Computed values

r2SCAN meta-GGA predicts that PtAg3 (space group Pm-3m) (remark: not checked against measurements) has a Pt s-state weight in the summed PDOS at EF of 6 %, a Pt-p fraction of the projected DOS at the Fermi energy of 5 %, a Pt d-orbital share of the PDOS at EF of 19 %, an Ag s-state weight in the summed PDOS at EF of 43 %, an Ag-p fraction of the projected DOS at the Fermi energy of 9 % and an Ag d-orbital share of the PDOS at EF of 19 %.
RPBE//rev-vdW-DF2 gives the reaction IrCl(CO)3* + Si* → Ir(CO)3* + SiCl* on Si-terminated IrSi(011) (axes b < a < c) (remark: this method puts whole depositions too far uphill) an energy of reaction with all species adsorbed separately of -0.63 eV.